Calculated properties

When a surface Hf atom (bonded to 6 O, and to N of the adsorbate; 0.9 Å below the adsorbate-free surface's top heavy atom; one of 3 alike) beside the adsorbed product of the step Sn(NMe2)4 → Sn(NMe2)3* + NMe2* on bare monoclinic HfO2(-111) (coverage 0.76 per nm²) is calculated with r2SCAN ΔSCF on r2SCAN+rVV10 geometries (remark: its lab check passed, but had no case like this; the product may have lower forms; less sure for a transition metal in a compound), the Hf 4f7/2 CLS relative to the substrate component is 0.03 eV, the initial-state contribution to the Hf 4f7/2 core-level shift relative to the substrate peak is 0.03 eV and the final-state term of ΔE_B(Hf 4f7/2) relative to the substrate peak is 0.00 eV. We ran HSE06 ΔSCF on r2SCAN+rVV10 geometries on a Hf atom (in C11H24HfN3; bonded to 3 N and 5 C, and to O of the surface) of reacted HfCp(NMe2)3 (turned into C11H24HfN3 (with H from the slab, on O)) on Ge(100)-(2×1) with every dimer capped by one OH and one H, the OH groups aligned on one side of the row (surface coverage 0.78 nm⁻²) (remark: not checked against measurements; other products may be lower; less sure for a transition metal in a compound) and found that its binding-energy shift of the Hf 4f7/2 photoemission line relative to the Hf site bonded to 3 N and 5 C in the gas-phase HfCp(NMe2)3 precursor is -0.27 eV. We ran HSE06 ΔSCF on r2SCAN+rVV10 geometries on a Hf atom (in Cl2HHfO; bonded to O and 2 Cl, and to 3 O of the surface) of the adsorbed product of the step O-HfCl3* + H2O → O-HfCl2(OH)* + HCl (earlier: HfCl4 binds at O-H and loses Cl as HCl) on amorphous InGaZnO₄ surface with OH at an areal density of 6.9 nm⁻² (surface coverage 0.86 nm⁻²) (remark: not checked against measurements; one small patch, and a learned potential made the glass; the surface is metastable, as it has a lower form; the product may have lower forms; less sure for a transition metal in a compound) and found that its ΔBE(Hf 4f7/2) vs. gas-phase HfCl₄ (reference Hf bonded to 4 Cl) is -3.14 eV. We ran r2SCAN ΔSCF on r2SCAN+rVV10 geometries on a Hf atom (bonded to 4 Cl, and to 2 N of the surface) of intact adsorbed HfCl4 on GaN(101̄0) (clean surface) (surface coverage 1.01 nm⁻²) (remark: not checked against measurements; less sure, as electrons probably drifted into a level that the hole pulls down; less sure for a transition metal in a compound) and found that its ΔBE(Hf 4f7/2) vs. gas-phase HfCl₄ (reference Hf bonded to 4 Cl) is -1.99 eV and its Hf 4f7/2 core-level shift minus its initial-state part, relative to Hf bonded to 4 Cl in gas-phase HfCl₄ is -1.88 eV. When a Hf atom (bonded to 4 N, and to Cu of the surface) of intact adsorbed Hf(NEtMe)4 on bare Cu(111) (coverage 0.67 per nm²) is calculated with PBEsol ΔSCF on r2SCAN+rVV10 geometries (remark: not checked against measurements; less sure for a transition metal in a compound), the core-level Hf 4f7/2 binding-energy shift (relative to Hf bonded to 4 N in gaseous Hf(NEtMe)4, after adding the adsorbate-free surface's work function) is 0.35 eV. We ran HSE06 ΔSCF on r2SCAN+rVV10 geometries on a Hf atom (in C8H26HfN4; bonded to 4 N, and to 2 O of the surface) of reacted Hf(NMe2)4 (turned into C8H26HfN4 (with H2 from the slab, on O)) on hydroxyl-terminated beta-Ga₂O₃ (010) surface carrying 5.8 OH/nm² at terminal sites and 5.8 OH/nm² at bridging sites (surface coverage 0.73 nm⁻²) (remark: not checked against measurements; other products may be lower; less sure for a transition metal in a compound) and found that its XPS chemical shift of Hf 4f7/2 with respect to Hf bonded to 4 N in TDMAHf vapor is 1.33 eV. When a Hf atom (bonded to 4 N, and to C of the surface) of intact adsorbed Hf(NMe2)4 on unterminated 4H-SiC(112̄0) surface (surface coverage 0.93 nm⁻²) is calculated with HSE06 ΔSCF on r2SCAN+rVV10 geometries (remark: not checked against measurements; partly dissociated, with a bond stretched by over 18%; less sure, as electrons probably drifted into a level that the hole pulls down; less sure for a transition metal in a compound), the XPS chemical shift of Hf 4f7/2 with respect to Hf bonded to 4 N in TDMAHf vapor is 2.18 eV. When a Hf atom (bonded to 4 O, and to Ru of the surface) of intact adsorbed Hf(OiPr)4 on uncovered (0001) face of ruthenium (surface coverage 0.63 nm⁻²) is calculated with PBEsol ΔSCF on r2SCAN+rVV10 geometries (remark: not checked against measurements; less sure for a transition metal in a compound), the core-level Hf 4f7/2 binding-energy shift (relative to Hf bonded to 4 O in gaseous Hf(OiPr)4, after adding the adsorbate-free surface's work function) is -0.82 eV. When a Hf atom (bonded to 4 Cl, and to O of the surface) of intact adsorbed HfCl4 on Si₀.₅Ge₀.₅(100) passivated with OH on the Si end and H on the Ge end of every dimer, switching sides from one dimer to the next in the row (surface coverage 0.82 nm⁻²) is calculated with r2SCAN ΔSCF on r2SCAN+rVV10 geometries (remark: not checked against measurements; one random arrangement of the alloy; less sure, as electrons probably drifted into a level that the hole pulls down; less sure for a transition metal in a compound), the ΔBE(Hf 4f7/2) vs. gas-phase HfCl₄ (reference Hf bonded to 4 Cl) is -1.99 eV and the Hf 4f7/2 core-level shift minus its initial-state part, relative to Hf bonded to 4 Cl in gas-phase HfCl₄ is -1.48 eV.